Simulation summary

Within PBEsol on HSE06 geometries, interstitial H (charge +1; 1.1 Å into the amorphous SiO2 from the interface at the Si face (0001) of 4H-SiC; nearest its centre are H at 0.0 Å, C at 1.1 Å and H at 1.8 Å) in a stack of SiO2/4H-SiC (polar faces) (remark: atoms' shifts narrowly missed their lab check; one small model of the interface) is found to have an initial-state C 1s binding-energy shift caused by the defect (one atom 1.1 Å from the defect's centre) of -0.05 eV, an initial-state Si 2p binding-energy shift caused by the defect (one atom 2.5 Å from the defect's centre, the lower in value of 2 sorts there) of 0.53 eV, an initial-state Si 2p binding-energy shift caused by the defect (one atom 2.5 Å from the defect's centre, the higher in value of 2 sorts there) of 0.60 eV, an initial-state C 1s binding-energy shift caused by the defect (one atom 2.8 Å from the defect's centre) of 1.60 eV, an initial-state O 1s binding-energy shift caused by the defect (one atom 2.8 Å from the defect's centre) of 0.24 eV and an initial-state Si 2p binding-energy shift caused by the defect (one atom 2.9 Å from the defect's centre) of 1.09 eV.